Simulation summary

formula, case, functional, remark, result
elementary step MoOCl* → MoO* + Cl* on the Si-terminated (110) surface of Mo3Si at a preadsorbed Si coverage of 14.8 nm⁻², slab cell with a surface area of 1.35 nm², harmonic transition-state theory on optB88-vdW//rev-vdW-DF2, the same calculation in rev-vdW-DF2 missed its lab check on clean surfaces' barriers; an adsorbed state may be short-lived; the layer has a lower arrangement that the search missed; the surface itself rearranges, log10(k_f/s⁻¹) at 200 °C 7.2; log10(k_f/s⁻¹) at 300 °C 8.1; log10(k_f/s⁻¹) at 400 °C 8.7
"bond-breaking step CH3CH2I* → C2H5* + I* on oxygen-precovered ruthenium (0001), 9.8 O nm⁻²", slab cell with a surface area of 1.02 nm², harmonic transition-state theory on rev-vdW-DF2, this method missed its lab check on clean surfaces' barriers; a structure isn't fully relaxed, log10(k_f/s⁻¹) at 200 °C 7.1; log10(k_f/s⁻¹) at 300 °C 8.2; log10(k_f/s⁻¹) at 400 °C 9.1
chd* → cyclo[CH2CHCHCHCHCH]* + H* on the (111) facet of Ir precovered with 5.8 CO per square nanometre, "1.03 nm² cell, chd: 1,3-cyclohexadiene", harmonic transition-state theory on optB88-vdW//rev-vdW-DF2, "the same calculation in rev-vdW-DF2 missed its lab check on clean surfaces' barriers; the layer rearranges into a higher form than its reference, and a lower one may exist; may be too fast, as any rise to the separated fragments isn't counted", log10(k_f/s⁻¹) at 200 °C 6.5; log10(k_f/s⁻¹) at 300 °C 7.7; log10(k_f/s⁻¹) at 400 °C 8.5
reaction AlH(CH3)2* → Al(CH3)2* + H* on Al-terminated θ-CuAl2(001) precovered with 2.2 dmap per nm², "1.83 nm² cell, dmap: 1-dimethylamino-2-propoxide", harmonic transition-state theory on RPBE//rev-vdW-DF2, "the layer rearranges into a higher form than its reference, and a lower one may exist; the surface itself rearranges", log10(k_f/s⁻¹) at 200 °C 6.8; log10(k_f/s⁻¹) at 300 °C 8.0; log10(k_f/s⁻¹) at 400 °C 8.8
reaction Al(dmap)(CH3)* → Al(dmap)* + CH3* on Al/Cu-terminated η2-CuAl(001) (axes b < c < a), dmap: 1-dimethylamino-2-propoxide, harmonic transition-state theory on optB88-vdW//rev-vdW-DF2, "the same calculation in rev-vdW-DF2 missed its lab check on barriers; the barrier may be too low, as DFT didn't follow the whole path", "log10(k_f/s⁻¹) at 200 °C 3.5; log10(k_f/s⁻¹) at 300 °C 5.1; log10(k_f/s⁻¹) at 400 °C 6.3; log10(k_rev/s⁻¹) at 300 °C, per site at unit coverages 4.5"
H elimination from adsorbed SiH2I2 to adsorbed SiHI2 on Si-terminated PtSi(011) (lattice axes b < a < c) carrying 5.1 F/nm², slab cell with a surface area of 1.58 nm², harmonic transition-state theory on r2SCAN+rVV10//rev-vdW-DF2, the same calculation in rev-vdW-DF2 missed its lab check on clean surfaces' barriers; it may split as it lands, log10(k_f/s⁻¹) at 200 °C 8.1; log10(k_f/s⁻¹) at 300 °C 8.8; log10(k_f/s⁻¹) at 400 °C 9.4
reaction MoCp2Cl2* → Mo(cyclo[CCHCHCHCH])CpCl2* + H* on Mo(110) precovered with 11.4 H per nm², slab cell with a surface area of 1.75 nm², harmonic transition-state theory on rev-vdW-DF2, "this method missed its lab check on clean surfaces' barriers; an adsorbed state may be short-lived; may be too fast, as any rise to the separated fragments isn't counted", log10(k_f/s⁻¹) at 200 °C 4.1; log10(k_f/s⁻¹) at 300 °C 5.7; log10(k_f/s⁻¹) at 400 °C 6.8
"loss of one Cl atom from adsorbed AlH(CH3)2Cl to the surface, forming AlH(CH3)2* and Cl*, on Al-terminated NiAl(100)", -, harmonic transition-state theory on RPBE//rev-vdW-DF2, a bond is so stretched that an adsorbate may be little more than its pieces, log10(k_f/s⁻¹) at 200 °C 9.5; log10(k_f/s⁻¹) at 300 °C 10.0; log10(k_f/s⁻¹) at 400 °C 10.3
reaction Al(EtCp)(CH3)2* → Al(CH3)2* + (EtCp)* on Al/Ru-terminated RuAl(110), -, harmonic transition-state theory on optB88-vdW//rev-vdW-DF2, "the same calculation in rev-vdW-DF2 missed its lab check on barriers; an adsorbate's ring lies on the surface, and has nearly left its metal; further bonds break past the saddle", log10(k_f/s⁻¹) at 200 °C 12.5; log10(k_f/s⁻¹) at 300 °C 12.8; log10(k_f/s⁻¹) at 400 °C 12.9
elementary step cyclo[C(O)CCH2CHCHCCHCH]* + O* -> cyclo[C(O)CCHCHCHCCHCH]* + OH* on the Rh(100) surface, -, harmonic transition-state theory on rev-vdW-DF2, this method missed its lab check on barriers, "log10 k_fwd (s⁻¹ per site, unit coverages) at 200 °C 3.8; log10 k_fwd (s⁻¹ per site, unit coverages) at 300 °C 5.4; log10 k_fwd (s⁻¹ per site, unit coverages) at 400 °C 6.6; log10(k_rev/s⁻¹) at 300 °C, per site at unit coverages 4.3"
surface reaction Al(CH3)3(a) → Al(CH3)2(a) + CH3(a) on Al-terminated Al3Ti(110) with Ti preadsorbed at 17.9 atoms nm⁻², slab cell with a surface area of 1.4 nm², harmonic transition-state theory on r2SCAN+rVV10//rev-vdW-DF2, the same calculation in rev-vdW-DF2 missed its lab check on clean surfaces' barriers; the surface itself rearranges; the program warned about an electronic state; an adsorbed state may be short-lived; it may split as it lands; no saddle was found on the path, log10(k_f/s⁻¹) at 200 °C 12.2; log10(k_f/s⁻¹) at 300 °C 12.4; log10(k_f/s⁻¹) at 400 °C 12.5
RhCl(CO)2(ad) → Rh(CO)2(ad) + Cl(ad) on Al/Rh-terminated RhAl(110) precovered with C2H5 at 4.0 × 10¹⁴ cm⁻², slab cell with a surface area of 1.01 nm², harmonic transition-state theory on r2SCAN+rVV10//rev-vdW-DF2, "the same calculation in rev-vdW-DF2 missed its lab check on clean surfaces' barriers; may be too fast, as any rise to the separated fragments isn't counted", log10(k_f/s⁻¹) at 200 °C 10.4; log10(k_f/s⁻¹) at 300 °C 10.8; log10(k_f/s⁻¹) at 400 °C 11.1; decadic logarithm of the reactive sticking coefficient at 300 °C in the absence of blocking by the layer 0.0